DFT results

crystal  system  theory  remark  result
Hf(NMe2)4 adsorbed on bare TiN(111), ending in Ti  molecularly adsorbed at 0.68 per nm²  vdW-DF2  the same calculation in r2SCAN+rVV10 missed its lab check; at best metastable, as a reacted form is lower in r2SCAN+rVV10  adsorption energy, defined as E(adsorbate/surface) − E(surface) − E(free adsorbate) -1.98 eV
GaCl$_3$ adsorbed on α-cristobalite SiO$_2$(101) with 2.4 –OSi(CH3)3 and 2.4 –OH per nm²  molecularly adsorbed at 0.61 per nm²  RPBE-D3//r2SCAN+rVV10  not checked against measurements; distant slab atoms move, so it may depend on the cell's size; one of several forms of this termination; counts from the monomer, though the vapour can be largely dimers  adsorption energy, defined as E(adsorbate/surface) − E(surface) − E(free adsorbate) -0.78 eV
AlCl3 adsorbed on β-Si3N4(0001) with 6.0 Si-H and 6.0 NH per nm²  coverage 0.67 per nm², intact  RPA+rSE@PBEsol//r2SCAN+rVV10  not checked against measurements; counts from the monomer, though the vapour can be largely dimers  adsorption energy, defined as E(adsorbate/surface) − E(surface) − E(free adsorbate) -1.58 eV
H2O adsorbed on bare Pd(111)  coverage 0.95 per nm², intact  vdW-DF2  the same calculation in r2SCAN+rVV10 missed its lab check  adsorption energy, defined as E(adsorbate/surface) − E(surface) − E(free adsorbate) -0.31 eV
AlEt3 adsorbed on bare monoclinic HfO2(-111)  molecularly adsorbed at 0.76 per nm²  r2SCAN+rVV10  not checked against measurements; counts from the monomer, though the vapour can be largely dimers  adsorption energy, defined as E(adsorbate/surface) − E(surface) − E(free adsorbate) -2.72 eV
EtNH2 adsorbed on bare cubic TaN(100), distorted  molecularly adsorbed at 0.65 per nm²  rev-vdW-DF2  the same calculation in r2SCAN+rVV10 missed its lab check; the thin slab distorts; the surface is metastable, as it has a lower form  adsorption energy, defined as E(adsorbate/surface) − E(surface) − E(free adsorbate) -1.52 eV
NO(ads) on Si-terminated MoSi$_2$(112), tetragonal phase  -  RPBE//rev-vdW-DF2  the same calculation in rev-vdW-DF2 missed its lab check; the surface itself rearranges  energy of adsorption (negative = exothermic) -1.74 eV; ΔE$_f$ (vs. NH$_3$(g), H$_2$O(g), H$_2$(g)) 2.35 eV
SiH(NMe2)3 adsorbed on Ge(100)-(2×1), with one Cl on each dimer atom  coverage 0.78 per nm², intact  r2SCAN+rVV10  not checked against measurements; the gap nearly closes, so it's sensitive to the cell and method  adsorption energy, defined as E(adsorbate/surface) − E(surface) − E(free adsorbate) -0.51 eV
PH3 adsorbed on hydroxylated bixbyite Y2O3(111), with 3.1 bridging OH per nm²  coverage 0.52 per nm², intact  RPBE-D3//r2SCAN+rVV10  not checked against measurements  adsorption energy, defined as E(adsorbate/surface) − E(surface) − E(free adsorbate) -0.43 eV
GaEt3 adsorbed on bare Si(100), with buckled dimers (p(2×2))  molecularly adsorbed at 0.85 per nm²  rev-vdW-DF2//r2SCAN+rVV10  the same calculation in r2SCAN+rVV10 missed its lab check; at best metastable, as a reacted form is lower in r2SCAN+rVV10  adsorption energy, defined as E(adsorbate/surface) − E(surface) − E(free adsorbate) -1.25 eV
MoOCl$_4$ adsorbate on (2×1)-reconstructed diamond(100) terminated by one H per surface dimer atom  molecularly adsorbed at 0.99 per nm²  RPBE-D3//r2SCAN+rVV10  not checked against measurements; the gap nearly closes, so it's sensitive to the cell and method  adsorption energy, defined as E(adsorbate/surface) − E(surface) − E(free adsorbate) -0.92 eV
atomic chlorine adsorbed on molybdenum (111)  -  r2SCAN+rVV10//rev-vdW-DF2  the same calculation in rev-vdW-DF2 missed its lab check  energy of adsorption (negative = exothermic) -4.60 eV; formation energy referenced to gas-phase HCl and H$_2$ -2.33 eV
C2F4 adsorbed on bare Cu(111)  coverage 1.14 per nm², intact  r2SCAN+rVV10  this method missed its lab check  adsorption energy, defined as E(adsorbate/surface) − E(surface) − E(free adsorbate) -0.61 eV
cyclo[CH$_2$CH$_2$CH$_2$CH$_2$CH$_2$]* on Si-terminated RhSi(011) (MnP structure, b < a < c)  -  r2SCAN+rVV10//rev-vdW-DF2  the same calculation in rev-vdW-DF2 missed its lab check  energy of adsorption (negative = exothermic) -0.56 eV; formation energy referenced to gas-phase CH$_4$ and H$_2$ 3.37 eV
NH3 adsorbed on Pt(111)  -  rev-vdW-DF2  this method missed its lab check  energy of adsorption (negative = exothermic) -1.19 eV
H2 adsorbed on Si-terminated CoSi2(111) precovered with 2.0 Co(Cp) per nm²  slab area 1.49 × 10⁻¹⁴ cm² per cell  rev-vdW-DF2  this method missed its lab check on clean surfaces  energy of adsorption (negative = exothermic) -0.10 eV